formula, case, theory, remark, result
clean (001) face of TiSi2 in the C54 structure, "C atom (bonded to H, 2 C and Ru, and to Ti of the surface; C-C 1.49 Å, C-Ru 2.23 Å, C-surface Ti 2.39 Å) of intact adsorbed RuCp2, surface concentration Γ = 0.64 nm⁻²", r²SCAN on r²SCAN+rVV10 geometries, "the thin slab distorts; the surface is metastable, as it has a lower form; partly dissociated, with a bond stretched by over 18%", "net Bader charge of the carbon atom in the ground state -0.28 e; Bader charge on C in the core-hole state, including the charge of the hole -1.14 e; Bader electrons gained by the adsorbate upon core-hole creation (overestimates the charge transfer) 0.66"
monoclinic zirconia, "C_O-Si_Zr pair, charge -2, on the O site with 4 Zr at 2.15 to 2.27 Å, atom: C with 1 Si at 1.81 Å and 3 Zr at 2.24 to 2.25 Å, part of the defect", DFT (r2SCAN), -, net Bader charge on C in the ground state -2.09 e
bare a-InGaZnO4 surface, "C atom (in C5H5Mg; bonded to H, 2 C and Mg; one of 3 alike) of reacted MgCp2 (split into C5H5Mg (on O and Zn) and C5H5 (on In)), surface concentration Γ = 0.86 nm⁻²", r²SCAN on r²SCAN+rVV10 geometries, "one small patch, and a learned potential made the glass; other products may be lower", "net Bader charge of the carbon atom in the ground state -0.19 e; Bader charge on C in the core-hole state, including the charge of the hole -1.31 e; Bader electrons gained by the adsorbate upon core-hole creation (overestimates the charge transfer) 0.21; highest minus lowest initial-state C 1s core-level shift (CLS) among like atoms 0.29 eV"
non-crystalline SiO2 carrying 4.1 OH per nm² of surface, "C atom (in C12H33HfN4; bonded to 2 H, N and C; C-N 1.48 Å, C-C 1.52 Å) of reacted Hf(NEtMe)4 (turned into C12H33HfN4 (with H from the slab, on O)), surface concentration Γ = 0.69 nm⁻²", r²SCAN on r²SCAN+rVV10 geometries, "one small patch, and a learned potential made the glass; the surface is metastable, as it has a lower form; other products may be lower", "net Bader charge of the carbon atom in the ground state 0.38 e; Bader charge on C in the core-hole state, including the charge of the hole -0.78 e; Bader electrons gained by the adsorbate upon core-hole creation (overestimates the charge transfer) 0.05"